Within r2SCAN meta-GGA, Ag2GaAlSe4 (space group I-4, No. 82) is found to have a fixed-lattice dE_CBM/dT at 300 K of -0.13 meV/K, a conduction band edge shift due to zero-point motion in a fixed cell of -23 meV and a fixed-lattice ΔE_CBM(300 K) of -50 meV.
Within r2SCAN meta-GGA, ordered In0.875Ga0.125P (space group F-43m, No. 216) is found to have a fixed-lattice dE_CBM/dT at 300 K of -0.13 meV/K, a conduction band edge shift due to zero-point motion in a fixed cell of -22 meV and a fixed-lattice ΔE_CBM(300 K) of -51 meV.
ordered W0.5Mo0.5Se2 (space group P-6m2, No. 187) was studied in r2SCAN meta-GGA, where its fixed-lattice dE_CBM/dT at 300 K equals -0.20 meV/K, its conduction band edge shift due to zero-point motion in a fixed cell equals -30 meV and its fixed-lattice ΔE_CBM(300 K) equals -71 meV.
CuAl5Se8 (space group C2, No. 5) was studied in r2SCAN meta-GGA, where its temperature derivative of the valence band maximum energy at 300 K without thermal expansion equals 0.21 meV/K, its shift of the valence band top due to zero-point vibrations in a fixed cell equals 62 meV and its electron–phonon renormalisation of the valence band maximum at 300 K with fixed lattice parameters equals 103 meV.
Sr2GeO4 (space group P21/c, No. 14) was studied in r2SCAN meta-GGA, where its temperature derivative of the valence band maximum energy at 300 K without thermal expansion equals 0.90 meV/K, its shift of the valence band top due to zero-point vibrations in a fixed cell equals 577 meV and its electron–phonon renormalisation of the valence band maximum at 300 K with fixed lattice parameters equals 753 meV.
Within r2SCAN meta-GGA, Na2PdC2 (space group P-3m1, No. 164) is found to have a temperature derivative of the valence band maximum energy at 300 K without thermal expansion of 0.27 meV/K, a shift of the valence band top due to zero-point vibrations in a fixed cell of 70 meV and an electron–phonon renormalisation of the valence band maximum at 300 K with fixed lattice parameters of 126 meV.
MgCdTeSe (space group R3m, No. 160) was studied in r2SCAN meta-GGA, where its temperature derivative of the valence band maximum energy at 300 K without thermal expansion equals 0.29 meV/K, its shift of the valence band top due to zero-point vibrations in a fixed cell equals 40 meV and its electron–phonon renormalisation of the valence band maximum at 300 K with fixed lattice parameters equals 111 meV.
Within r2SCAN meta-GGA, perovskite CaSnO3 is found to have a fixed-lattice dE_CBM/dT at 300 K of -0.27 meV/K, a conduction band edge shift due to zero-point motion in a fixed cell of -157 meV and a fixed-lattice ΔE_CBM(300 K) of -200 meV.
Within r2SCAN meta-GGA, SrZn2As2 (space group P-3m1, No. 164) is found to have a temperature derivative of the valence band maximum energy at 300 K without thermal expansion of 0.02 meV/K, a shift of the valence band top due to zero-point vibrations in a fixed cell of 16 meV and an electron–phonon renormalisation of the valence band maximum at 300 K with fixed lattice parameters of 19 meV.